Computed values

When the gas-phase oxidative addition of CH₃OH to CoCl₂ to form CoH(CH₃O)Cl₂ is calculated with transition-state theory with Eckart tunneling on PBE0-D3(BJ)//ωB97X-D3(BJ) (remark: the same calculation in ωB97M-V missed its lab check on rates; needs a change of spin, so may be far slower; may be far slower at low pressure; a path in another spin may be far faster), the log_10(k/cm³ molecule⁻¹ s⁻¹) for the S = 1/2 pathway at 100 °C and p → ∞ is -48.2, the log_10(k/cm³ molecule⁻¹ s⁻¹) for the S = 1/2 pathway at 200 °C and p → ∞ is -40.8, the log_10(k/cm³ molecule⁻¹ s⁻¹) for the S = 1/2 pathway at 300 °C and p → ∞ is -36.0 and the log_10(k/cm³ molecule⁻¹ s⁻¹) for the S = 1/2 pathway at 400 °C and p → ∞ is -32.5.